DFT results

GGA-PBE gives SrPd2As2 in P4/nmm a V/N of 20.5 Å³ per atom.